DFT results

Formula; Case; Theory; Remark; log10 of the site-normalized net reaction rate in s⁻¹ at 150 °C, with competing channels neglected; log10 of the site-normalized net reaction rate in s⁻¹ at 250 °C, with competing channels neglected; log10 of the site-normalized net reaction rate in s⁻¹ at 350 °C, with competing channels neglected
methylated amorphous SiO2 (a model of SiOCH), with 2.8 Si-CH3 and 1.4 OH per nm²; "reaction [C4H10O3Si]H* + RuO4 → [C4H10O3Si]ORuO2(OH)* at a full inhibitor layer of butyltrihydroxysilane (bound by Si(nBu)(OH)3 → SiC4H11O3* + H*; 2.8 per nm²), 1.45 nm² cell, gas at 10 Pa"; transition-state theory on HSE06-D3(BJ)//r2SCAN+rVV10; "not checked against measurements; an unconfirmed saddle; its electronic state is in doubt; one patch of a glass that a learned potential made; the product can fall back, so it assumes a further step that takes 1 s; the slab may have a lower form; with estimated vibrations"; -4.1; -3.1; -2.5
amorphous Si3N4 with 4.3 NH2 and 4.3 NH per nm²; "reaction RuO4 → RuO4* (in which the surface's Si-N bond parts) at a full inhibitor layer of pivalic acid (bound by tBuCOOH + NH2* → C5H9O2* + NH3; 3.4 per nm²), 1.16 nm² cell, gas at 10 Pa"; transition-state theory on optB88-vdW//r2SCAN+rVV10; "not checked against measurements; a structure isn't fully relaxed; from a constrained structure, not a true saddle; its edge-sharing tetrahedra may be unusually reactive; its electronic state is in doubt; one patch of a glass that a learned potential made; other bonds change too; the final products' energy is unknown; the slab has a lower form; with estimated vibrations"; -45.5; -36.7; -30.6